Calculated properties

NaCl-type InSe by r2SCAN+rVV10 → crystal density 6.50 g/cm3, formation energy ΔEcp relative to the most competing phases 98 meV/atom, E_coh 3.23 eV per atom, DOS at the Fermi level 0.50 per eV per atom; vs measured: InSe (phase not stated): density = 5.55 g/cm³
Au6Pd17Ti3Mg2 [No. 123] by DFT (r2SCAN) → crystal density 12.21 g/cm3, formation energy ΔEcp relative to the most competing phases 19 meV/atom, E_coh 4.32 eV per atom, DOS at the Fermi level 0.48 per eV per atom
Nb2GaLi7O10 [No. 2] by DFT (r2SCAN) → crystal density 4.25 g/cm3, formation energy ΔEcp relative to the most competing phases 25 meV/atom, E_coh 5.28 eV per atom
InAu5 [No. 155] by r2SCAN+rVV10 → crystal density 17.10 g/cm3, formation energy ΔEcp relative to the most competing phases 0 meV/atom, E_coh 3.66 eV per atom, DOS at the Fermi level 0.28 per eV per atom
Cu5NiCa6As6 [No. 38] by hybrid DFT (HSE06) → crystal density 4.81 g/cm3, formation energy ΔEcp relative to the most competing phases 172 meV/atom
Zr3Ge5 [No. 63] by DFT (r2SCAN) → crystal density 7.18 g/cm3, formation energy ΔEcp relative to the most competing phases 5 meV/atom, E_coh 5.24 eV per atom, DOS at the Fermi level 0.28 per eV per atom
Al2Sr3O6 [No. 139] by DFT (r2SCAN) → crystal density 4.83 g/cm3, formation energy ΔEcp relative to the most competing phases 43 meV/atom, E_coh 5.86 eV per atom
Ca4SH8O7 [No. 156] by r2SCAN+rVV10 → crystal density 2.19 g/cm3, formation energy ΔEcp relative to the most competing phases 42 meV/atom, E_coh 4.43 eV per atom